DFT results

MN15-L run on ScLa (space group P-6m2) finished: N(E) within ~0.2 eV of EF = 1.945 states/eV per atom, mean Fermi speed = 2.281 10⁵ m/s